formula & symmetry & method & mobility of electrons along the channel [cm²/(V s)] & rate at which polar phonons scatter the channel's electrons [per ps] \\
\hline
YBi3Se6 & R-3 & HSE06 & 8.8 & 155.6 \\